At the DFT (PBE) level, Ge1 Pd2 Si1 [Pmc21] shows a near-Fermi-level density of states (DOS, window half-width ≈ 0.4 eV) of 0.295 states/eV per atom.

At the DFT (PBE) level, Au1 Mg1 Pt4 [Pm] (remark: doubtful) shows a near-Fermi-level density of states (DOS, window half-width ≈ 0.4 eV) of 0.710 states/eV per atom.

According to DFT (r2SCAN), In2 N1 P1 [R3m] has a near-Fermi-level density of states (DOS, window half-width ≈ 0.4 eV) of 0.079 states/eV per atom.

At the DFT (LDA) level, a S-for-Cl substitution (SCl) in a sheet of Cl1 Y1 (25% S) (remark: doubtful: this method may have relaxed the cell to another structure than the given one) shows a near-Fermi-level density of states (DOS, window half-width ≈ 0.4 eV) of 1.086 states/eV per atom.

According to DFT (PBE), substitutional Mg (MgIn) (site 1 of 4) in In [I-43m] (1 in 29) (remark: doubtful) has a near-Fermi-level density of states (DOS, window half-width ≈ 0.4 eV) of 0.452 states/eV per atom.

At the DFT (PBE) level, the (010) face of MnP-type PdGe (7.1 Å film) shows a near-Fermi-level density of states (DOS, window half-width ≈ 0.4 eV) of 0.435 states/eV per atom.

According to DFT (r2SCAN), C1 Ge2 Si6 Sn3 [Cm] has a near-Fermi-level density of states (DOS, window half-width ≈ 0.4 eV) of 0.316 states/eV per atom.

According to DFT (PBE), a neutral As vacancy in MgCuAs [P4/nmm] (24-atom cell) has a near-Fermi-level density of states (DOS, window half-width ≈ 0.4 eV) of 0.156 states/eV per atom.

According to DFT (PBE), Mo1 Nb1 W2 [C2/m] has a near-Fermi-level density of states (DOS, window half-width ≈ 0.4 eV) of 0.472 states/eV per atom.

According to DFT (PBEsol), Ir3 O8 Ru1 [C2/m] has a near-Fermi-level density of states (DOS, window half-width ≈ 0.4 eV) of 0.477 states/eV per atom.

According to DFT (PBE), a Zr-for-Hf substitution (ZrHf) in C3 Hf1 Nb1 Ta1 [P-3m1] (1 in 6) has a near-Fermi-level density of states (DOS, window half-width ≈ 0.4 eV) of 0.278 states/eV per atom.

At the DFT (LDA) level, a neutral native Ga interstitial (Ga_i) in As1 Bi1 Ga2 [R3m] (28-atom cell) shows a near-Fermi-level density of states (DOS, window half-width ≈ 0.4 eV) of 0.151 states/eV per atom.

At the DFT (LDA) level, a neutral W-on-Mo antisite in W2Mo [P-3m1] (27-atom cell) shows a near-Fermi-level density of states (DOS, window half-width ≈ 0.4 eV) of 0.523 states/eV per atom.

At the r2SCAN+SOC level, a Sn-for-Sb substitution (SnSb) (site 4 of 5) in As1 Ga4 In2 Sb5 [Pm] (20% Sn) shows a near-Fermi-level density of states (DOS, window half-width ≈ 0.4 eV) of 0.147 states/eV per atom.

At the RPBE level, Al8 Nb1 Ni4 Ta1 Ti2 [Fmm2] shows a near-Fermi-level density of states (DOS, window half-width ≈ 0.4 eV) of 0.785 states/eV per atom and an enthalpy of mixing ΔH_mix from the Pmm2 end members TiTaNi2Al4 and TiNbNi2Al4 of -0.389 meV per atom.

According to PBEsol+D3(BJ), a Pb-for-In substitution (PbIn) in Au1 Ga1 In1 [F-43m] (1 in 8) (remark: doubtful) has a near-Fermi-level density of states (DOS, window half-width ≈ 0.4 eV) of 0.314 states/eV per atom.

At the DFT (LDA) level, Li2Y [Fd-3m] (remark: doubtful: the average over energy may be far from the value at the Fermi level itself, and can even change the other way) shows a near-Fermi-level density of states (DOS, window half-width ≈ 0.4 eV) of 0.975 states/eV per atom.

According to DFT (PBE), a neutral Ga-site vacancy (VGa) in As1 Ga1 In1 Sb1 [R3m] (28-atom cell) has a near-Fermi-level density of states (DOS, window half-width ≈ 0.4 eV) of 0.310 states/eV per atom.

According to DFT (PBEsol), a neutral Ga-site vacancy (VGa) in Al1 Ga1 [C2/m] (36-atom cell) has a near-Fermi-level density of states (DOS, window half-width ≈ 0.4 eV) of 0.401 states/eV per atom.

At the DFT (PBE) level, MoAl2 [P4/mmm] (under +0.75% of biaxial strain in the (001) plane) shows a near-Fermi-level density of states (DOS, window half-width ≈ 0.4 eV) of 0.463 states/eV per atom.

At the DFT (PBE) level, a neutral Zr-on-Al antisite (ZrAl) in Al3 Zr4 [Cmmm] (28-atom cell) shows a near-Fermi-level density of states (DOS, window half-width ≈ 0.4 eV) of 0.767 states/eV per atom.

According to r2SCAN+rVV10, a Pd-for-Ni substitution (PdNi) in Al3 Ni1 [Cmmm] (25% Pd) has a near-Fermi-level density of states (DOS, window half-width ≈ 0.4 eV) of 0.373 states/eV per atom.

According to DFT (PBE), Al1 Au2 Ga3 [Pn-3m] (remark: doubtful) has a near-Fermi-level density of states (DOS, window half-width ≈ 0.4 eV) of 0.335 states/eV per atom.

At the r2SCAN+rVV10 level, Cs substituting for Ba in Ba2ZrRuO6 [P4/mmm] (1 in 8) shows a near-Fermi-level density of states (DOS, window half-width ≈ 0.4 eV) of 0.194 states/eV per atom, a spin polarisation of the electronic states near the Fermi level of -67.56 % and a maximum site-projected spin moment of 1.358 μB.

At the optB86b-vdW level, Ge2 Mo1 [Pnma] shows a near-Fermi-level density of states (DOS, window half-width ≈ 0.4 eV) of 0.142 states/eV per atom.

At the PW91 level, a Zn-for-Ni substitution (ZnNi) in Ca1 Ni2 Si1 [P63/mmc] (1 in 16) shows a near-Fermi-level density of states (DOS, window half-width ≈ 0.4 eV) of 0.530 states/eV per atom.

According to DFT (PBE), Hf1 N6 Ta5 [C2/m] has a near-Fermi-level density of states (DOS, window half-width ≈ 0.4 eV) of 0.331 states/eV per atom.

According to PW91, Si3GeC2 [Pm] has a near-Fermi-level density of states (DOS, window half-width ≈ 0.4 eV) of 0.102 states/eV per atom.

At the PBEsol+SOC level, a B-for-C substitution (BC) (next to 2 Hf and 4 Ta) in C5 Hf3 Ta2 [Immm] (20% B) shows a near-Fermi-level density of states (DOS, window half-width ≈ 0.4 eV) of 0.233 states/eV per atom.

According to r2SCAN+SOC, WCuAl4 [Cmme] has a near-Fermi-level density of states (DOS, window half-width ≈ 0.4 eV) of 0.398 states/eV per atom.

According to PW91, Co3 Ru1 Si8 [Cmmm] has a near-Fermi-level density of states (DOS, window half-width ≈ 0.4 eV) of 0.398 states/eV per atom.

At the RPBE level, Ga substituting for Al in Nb2AlC MAX phase [P63/mmc] (12.5% Ga) shows a near-Fermi-level density of states (DOS, window half-width ≈ 0.4 eV) of 0.371 states/eV per atom.